Ru4Pt4Sb [I41/amd] by DFT-r2SCAN => calculated Eg 0.00 eV